Simulation summary

GaN, Cd-Fe pair (CdGa–FeGa), charge 0, spin 2, about C1 symmetry, nucleus: Fe with 4 N at 1.85 to 1.96 Å, part of the defect and with the most spin by r2SCAN on HSE06 geometries (remark: transition-metal guests' couplings missed their lab check; the orbital term is left out, and may be large) => ⁵⁷Fe Fermi contact coupling -10.4 MHz, ⁵⁷Fe dipolar hyperfine parameter A_dip (A∥ = A_iso + 2A_dip) 2.32 MHz